Calculated properties

Q: What does r²SCAN+rVV10 give for C-doped tetragonal (P42/nmc) ZrO₂ with C on 1.56% of anion sites and charge-compensating O vacancies on 1.56% of O sites (relaxed lattice, Zr₃₂CO₆₂ simulation cell) (remark: not checked against measurements)?
A: The calculated band gap (counting any defect levels) is 3.0 eV.